Computed values

| crystal | case | functional | remark | O 1s XPS binding energy referred to the vacuum level of the surface before adsorption and calibrated to a single measured peak [eV] | O 1s binding energy shift relative to the substrate peak [eV] |
|---|---|---|---|---|---|
| OH-terminated amorphous SiO2 (4.1 OH nm⁻²) | surface O atom (bonded to Si, and to W of the adsorbate; 0.4 Å below the adsorbate-free surface's top heavy atom) beside the adsorbed product of the step O-H* + O-W(NtBu)2(NMe2)* → (O)2W(NtBu)2* + HNMe2 (earlier: W(NtBu)2(NMe2)2 binds at O-H and loses NMe2 as HNMe2), coverage = 0.69/nm2 | PBEsol ΔSCF on r2SCAN+rVV10 geometries | its lab check passed, but had no case like this; one small patch, and a learned potential made the glass; the surface is metastable, as it has a lower form; the product may have lower forms | 537.09 | -1.07 |